copper cobalt tin sulphide (Cu2CoSnS4) in No. 42, under biaxial strain of +2% in the (001) plane, other dimensions fixed
functional: DFT-PBEsol
computed band gap: 0.00 eV

ordered MoSe0.5S1.5, freestanding sheet, εxx = +2.4%, other strain components zero, x ∥ shortest lattice vector
functional: Stillinger-Weber (force field)
energy relative to the unstrained cell: 5.152 meV/atom
uniaxial stress, positive in tension: 2.310 N/m

Hf2VS6, freestanding sheet
functional: DFT-PBEsol
remark: doubtful
density of states within about 0.2 eV of the Fermi level: 0.462 states/eV per atom
largest spin moment on one atom: 0.923 μB

SnSSe in No. 156, in the unit cell of GeSSe
functional: PBE+D3(BJ)
remark: doubtful
elastic constant C11: 184.2 GPa

InScO3 in No. 156, under biaxial strain of +2.4% in the (11-20) plane, other dimensions fixed
functional: vdW-DF-cx
mean electron effective mass: 0.31 electron masses

tetragonal zirconium oxide
functional: DFT-PBE
computed band gap: 4.06 eV
expt.: band gap = 5.8 eV (tetragonal)

HfTi2VSe8 in No. 10
functional: DFT-PBEsol
formation energy: -0.94 eV per atom

HfNb2TiO8 in Pm, +2.4% uniaxial strain along [100], other dimensions held
functional: DFT (LDA)
density of states within about 0.4 eV of the Fermi level: 0.440 states/eV per atom

CaSiO3 in R-3c
functional: MACE-MPA-0 (machine-learned potential)
formation energy: -2.95 eV per atom
expt.: CaSiO3 (phase not stated): formation enthalpy = -378.6 kcal/mol (298 K)

ordered WS1.75Se0.25 in No. 156
functional: DFT-PBE
computed smallest direct gap: 1.360 eV

BiP3Se2Te4 in Imm2, at 6 GPa
functional: DFT-r2SCAN
lattice constant a: 3.893 Å
lattice constant b: 5.718 Å
lattice constant c: 20.95 Å
density: 6.911 g/cm³
mean distance to the nearest neighbour: 2.754 Å
shortest distance from Se to its first shell of neighbours: 2.712 Å

In3N2As in No. 44, (001) in-plane biaxial strain of -2%
functional: DFT-PBEsol
lattice constant a: 3.659 Å
lattice constant b: 11.14 Å
lattice constant c: 5.493 Å
density: 6.638 g/cm³
mean distance to the nearest neighbour: 2.233 Å
shortest distance from As to its first shell of neighbours: 2.579 Å

yttrium(III) oxide (Y2O3) in No. 60
functional: DFT-r2SCAN
mean electron effective mass: 1.16 electron masses

Ni2Cd6Zn5 in No. 217
functional: DFT-PBE
largest spin moment on one atom: 0.000 μB

CuInCl4 in No. 10
functional: optB88-vdW
mean electron effective mass: 0.55 electron masses

ordered Ba1.5Sr0.5Bi in No. 71, (010) in-plane biaxial strain of -1.5%
functional: DFT-PBE
density of states within about 0.2 eV of the Fermi level: 0.506 states/eV per atom
energy relative to the unstrained cell: 3.336 meV/atom
mean in-plane stress, positive in tension: -0.759 GPa

NbN in Fm-3m
functional: AM05
density of states within about 0.2 eV of the Fermi level: 0.440 states/eV per atom
mean Fermi velocity: 8.753 10⁵ m/s

MgZrBi2 in No. 166
functional: DFT-PBE
formation energy: -0.14 eV per atom

KBiGe2O6 in No. 121
functional: DFT-PBEsol
remark: doubtful
hole mass (harmonic mean over directions): 1.310 m_e

SrSc2B2O7 in No. 155
functional: MACE-MPA-0 (machine-learned potential)
volume: 17.0 Å³ per atom

In4Ga2P3As3 in No. 8, shear strain of +1.8% between the [001] and [010] directions
functional: PET-OMat-S (machine-learned potential)
energy relative to the unstrained cell: 0.578 meV/atom
shear stress: 0.383 GPa

MoReTe4 in No. 187
functional: rVV10
lattice constant a: 3.662 Å
lattice constant c: 13.86 Å
density: 8.175 g/cm³
mean distance to the nearest neighbour: 2.753 Å
shortest distance from Mo to its first shell of neighbours: 2.777 Å
longest distance from Mo to its first shell of neighbours: 2.777 Å

half-Heusler YNiBi in No. 216, (001) in-plane biaxial strain of +3%
functional: r2SCAN+rVV10
lowest optical phonon at the zone centre (negative if imaginary): 131.4 cm⁻¹

ordered GaTe0.5Se0.5 in No. 160, (0001) in-plane biaxial strain of -2.25%
functional: DFT (LDA)
volume: 25.4 Å³ per atom